Computed values

MACE-MPA-0+D3(BJ) (machine-learned potential) run on Hf2ZrS3Se3 in P31m finished: lowest optical phonon at the zone centre (negative if imaginary) = 56.41 cm⁻¹
HSE12 run on Cd4HgSeTe4 in #44, (010)-oriented surface, film thickness 11.4 Å finished: ionization energy = 5.87 eV
r2SCAN+D3(BJ) run on Ba2ThAg2Se5 in C2/m, (100) surface, 6.3 Å film finished: electron affinity = 2.98 eV
EAM (force field) run on Fe-Pt-Co compound Fe3Pt5Co2 in #10 finished: elastic Debye temperature = 276.9 K
HSE run on yttrium palladium silicide Y2Pd5Si2 in #123, substitutional Sn on the Si site (Sn_Si), 1 of 8 replaced finished: density of states within about 0.4 eV of the Fermi level = 0.262 states/eV per atom
BLYP run on rubidium sodium phosphide Rb2NaP in #194, (10-10)-oriented surface, film thickness 9.1 Å finished: surface energy = 0.27 J/m²
HSE run on MgHgGa2Al2S6Se2 in #1 (remark: doubtful) finished: hole mass (harmonic mean over directions) = 0.578 m_e
GGA-PBEsol run on silver copper fluoride AgCuF3 in #62, (100)-oriented surface, film thickness 8.3 Å (remark: doubtful) finished: magnetic moment = 0.07 μB per atom
PBEsol+DMFT run on Fe14CoPt in Pm-3m finished: largest lasting moment of a d shell in the paramagnet = 2.148 μB, largest instantaneous moment of a d shell = 2.538 μB
r²SCAN run on CaMn6As4 in P-6m2, neutral Mn vacancy (11-fold site), 33-atom cell (remark: not the ground state) finished: mean outward shift of the defect site's first shell of neighbours = 0.007 Å, largest shift of a host atom = 0.080 Å
r²SCAN run on potassium cobalt chloride KCoCl3, (10-10) slab, thickness ≈ 12 Å, indices referred to the ordered cell, Na substituted for the outermost K (remark: doubtful: the run may have ended in a false, metastable or unconverged electronic or spin state) finished: ionization energy = 5.51 eV
r²SCAN run on NbTe2, sheet finished: work function = 5.15 eV
TASK run on Tl3PO4 in P63, Pb substituting for Tl, 5.56% Pb finished: theoretical widest gap near the Fermi level = 3.952 eV, theoretical gap between filled and empty levels = 0.000 eV
HSE run on CdSnP2 chalcopyrite, substitutional As on the Sn site (As_Sn), 1 of 8 replaced (remark: doubtful: it includes the strain energy of another functional's geometry) finished: substitution energy = 1.64 eV
optB88-vdW run on Ti-W-Ru compound Ti5WRu4 in #123, (110)-oriented surface, film thickness 8.6 Å finished: work function = 4.28 eV
DFT-LDA run on iron titanium silicide FeTi2Si2 in #127 finished: density of states within about 0.2 eV of the Fermi level = 0.625 states/eV per atom, spin polarisation near the Fermi level = -12.14 %, largest spin moment on one atom = 1.804 μB
HSEsol run on lanthanum copper aluminum silicide La2CuAl6Si4 in #166, (10-11)-oriented surface, film thickness 7.2 Å finished: theoretical band gap = 0.00 eV
HSE run on potassium sodium phosphide KNa2P in #225, (110)-oriented surface, film thickness 7.6 Å finished: surface energy = 0.45 J/m²
GGA-PBEsol run on tungsten molybdenum chromium carbide WMoCrC3 in #156, neutral Cr vacancy (V_Cr), 24-atom simulation cell, with respect to the elemental phases finished: formation energy = 5.91 eV
HISS run on BaLaNO in R3m, (11-20) surface, 9.4 Å film finished: ionization energy = 2.80 eV
HSE run on LiCN4H2O, sheet finished: ionization energy = 6.43 eV
GGA-PBEsol run on Mn-Co-Ga compound MnCo5Ga6 in #71, (001)-oriented surface, film thickness 12.0 Å finished: work function = 4.79 eV
PET-OMat-S (machine-learned potential) run on Hf-Rh-Pd compound Hf4RhPd in #65 finished: bulk modulus = 142 GPa
GGA-PBEsol run on Sc2S in P63mc, Cl substituting for S, 1 in 8 (remark: doubtful: the average over energy may be far from the value at the Fermi level itself, and can even change the other way) finished: density of states within about 0.4 eV of the Fermi level = 0.944 states/eV per atom
r2SCAN+D3(BJ) run on TaPt2SSe5 in #8, nanosheet, 1-layer slab finished: theoretical band gap = 0.00 eV
GGA-PBEsol run on calcium ruthenium platinum silicide CaRuPtSi2 in #119, neutral Ca self-interstitial (Ca_i), 25-atom simulation cell, with respect to the elemental phases finished: formation energy = 4.91 eV
r2SCAN+SOC run on W-Al compound WAl in #129, (110)-oriented surface, film thickness 11.5 Å finished: surface energy = 2.11 J/m²
HSE run on Ag-Sn-Bi compound AgSnBi in #216, neutral Sn self-interstitial (Sn_i), 24-atom simulation cell finished: density of states within about 0.4 eV of the Fermi level = 0.303 states/eV per atom
r²SCAN run on molybdenum nitride MoN in #156, substitutional As on the N site (As_N), 1 of 18 replaced finished: density of states within about 0.4 eV of the Fermi level = 0.509 states/eV per atom
SevenNet-0 (machine-learned potential) run on Sc-Rh-Au compound Sc5RhAu4 in #123, neutral Sc antisite on the Au site (Sc_Au) (8-fold site), 40-atom simulation cell, with respect to the elemental phases finished: formation energy = 1.44 eV
r²SCAN run on cadmium mercury zinc selenide Cd3HgZn2Se6 in #8, neutral Se vacancy (V_Se) (next to 2 Cd and 2 Zn), 36-atom simulation cell finished: theoretical widest gap near the Fermi level = 1.260 eV, theoretical gap between filled and empty levels = 1.260 eV
MACE-MPA-0 (machine-learned potential) run on half-Heusler ZrNiGe in #216 finished: shear modulus (Hill average) = 72.25 GPa, Young's modulus (Hill average) = 187.4 GPa, elastic constant C11 = 238.9 GPa, elastic constant C12 = 110.9 GPa, elastic constant C44 = 78.35 GPa, Poisson's ratio (Hill average) = 0.297